| Compound | Symmetry | Functional | Result |
|---|---|---|---|
| Ruddlesden–Popper Na$_2$Gd$_2$Ti$_3$O$_{10}$ | - | r2SCAN | electron mass m* in the basal (ab) plane 0.47 mₑ |
| AgRh2Se4 | Fd-3m | r2SCAN | ε$_1$ at 633 nm 8.3; imaginary part of the dielectric constant at a wavelength of 633 nm 12 |
| Li2CeAcTe4 | P2/m | r²SCAN+rVV10 shifted to the HSE06 gap | calculated excess of the optical onset over the energy gap 0.83 eV; E$_{onset}$ (direct absorption, α = 10/μm) 3.15 eV; direct absorption coefficient at 589 nm 0.20 per μm; ideal solar conversion efficiency of a 0.5 micron thick PV cell without phonon-assisted absorption 10.9 % |
| Cd3VCl8 | R-3m | r²SCAN+U+rVV10 | mean atomic volume 24.0 Å³ per atom |
| LaCo2Zn | Pmma | r2SCAN | EFG V$_{zz}$ (La) 1.43 ×10²¹ V/m²; EFG asymmetry parameter η at the La site 0.17; magnitude of e²qQ/h at the La site 7.11 MHz; max. NQR freq. (La) 1.52 MHz; EFG V$_{zz}$ (Zn) -4.28 ×10²¹ V/m²; EFG asymmetry parameter η at the Zn site 0.96 |
| intermetallic Ca$_3$PdAu$_2$Sn$_3$ | P$\bar{6}$2m | r2SCAN | avg. Bader vol. (Ca) 13.9 Å^3; avg. Bader vol. (Pd) 22.6 Å^3; avg. Bader vol. (Au) 31.8 Å^3; avg. Bader vol. (Sn) 26.9 Å^3 |
| cesium rubidium palladium bromide (CsRbPdBr$_4$) | Pmmm | r²SCAN+rVV10 | effective mass of electrons 1.00 mₑ |
| K2YbBe2F8 | R-3m | r²SCAN shifted to the HSE06 gap | refractive index extrapolated to infinite wavelength 1.44; ε$_∞$ 2.06; 589 nm refractive index 1.44; birefringence Δn at long wavelengths 0.005; refractive-index anisotropy at 589 nm 0.004; Abbe's number 65 |